| Formula | Space group | Theory | Mean Bader charge (Li) [e] | Mean Bader charge (Tm) [e] | Mean Bader charge (Si) [e] | Mean Bader charge (O) [e] |
|---|---|---|---|---|---|---|
| LiTmSiO₄ | Pnma | DFT (r2SCAN) | 0.91 | 2.27 | 3.30 | -1.62 |